DFT results

We ran r2SCAN on tetragonal Y₂ScIr₅Si₂ [P4/mbm, no. 127] and found that its formation energy per atom is -1.0 eV atom⁻¹.

When rock salt AgCl is calculated with r2SCAN, the r2SCAN-calculated ε_inf is 4.52. When AgCl (Fm-3m) is measured, the electronic permittivity is 4.2 (rocksalt).

When BeP2O6 [Cc] is calculated with r2SCAN, the optical dielectric constant is 2.09.

When orthorhombic GeICl [Pnma, no. 62] is calculated with HSE06, the calculated E_gap is 3.2 eV.

When rhombohedral CaGa₂As₂ [R3̄m, no. 166] is calculated with r2SCAN+rVV10, the mass per unit volume is 4.83 g/cm³, the energy relative to the most stable decomposition products is -25 meV atom⁻¹ and the cohesive energy E_c is 3.65 eV atom⁻¹. In the lab, CaGa2As2 (trigonal) shows a density of 4.793 g/cm³ (200 K, calculated from X-ray cell).

We ran r2SCAN on trigonal ThIrP [P3m1, no. 156] and found that its calculated E_gap is 0.0 eV.

We ran r2SCAN+U on Li2CuUO4 [I4/mmm] and found that its formation energy per atom is -2.4 eV atom⁻¹.

When rhombohedral KIO₃ [R3m, no. 160] is calculated with r2SCAN, the largest squared coupling factor of the longitudinal thickness mode is 52.8 %, the maximum longitudinal piezoelectric coefficient d_33 is 63.3 pC/N, the e_33,max is 1.51 C m⁻², the maximum effective transverse piezoelectric coefficient e31,f is 0.40 C m⁻², the g_33,max is 418.6 mV m/N and the maximum energy harvesting figure of merit e31,f²/ε is 1.1 GPa.